Simulation summary

## Pb7S5Se2 (R-3m, No. 166)
PBEsol results
volume per atom: 26.4 Å^3/atom